First-principles data

We ran hybrid DFT (HSE06) on the Mg_Al–N_O pair in rhombohedral perovskite AlLaO3 (charge-state-specific ground-state geometry) (remark: not checked against measurements) and found that its (3+/2+) level relative to the valence band maximum is 1.24 eV.
When the band of the C-H stretch of CH3 bonded to N (the higher in wavenumber of 2 such; one mode per cell) at the reacting site after the step SiMe3(NMe2) → SiMe3* + NMe2* on bare (0001) facet of β-phase Si3N4 (lateral cell size 1.5 nm²) is calculated with DFT-PBEsol (remark: the product may have lower forms), the average interatomic distance in the bonds that stretch is 1.106 Å.
We ran r2SCAN+rVV10//rev-vdW-DF2 on CF2C(O)CHC(CF3)O(ads) → CF3C(O)CHC(CF)O(ads) + F(ads) on Al/Cu-terminated θ-CuAl2(101) (remark: not checked against measurements) and found that its reaction energy at infinite separation of the adsorbed species is -2.35 eV.
When the reaction 3 Al(CH3CH(CH2)CH3)3(g) + Zr(N(CH3)2)3Cp(g) → ZrAl3(s) + 7/6 CH3CH(CH3)CH3(g) + 47/6 CH3C(CH2)CH3(g) + 3 CH3NCH2(g) + 5/3 CH3CCH(g) + 4 H2(g) is calculated with RPBE//rev-vdW-DF2 (remark: this method missed its lab check, putting depositions too far uphill), the ΔE_elec of reaction is 7.51 eV, the reaction Gibbs energy at 200 °C with all gaseous species at partial pressures of 1 bar is -3.81 eV, the reaction Gibbs energy at 300 °C with all gaseous species at partial pressures of 1 bar is -5.85 eV and the reaction Gibbs energy at 400 °C with all gaseous species at partial pressures of 1 bar is -7.90 eV.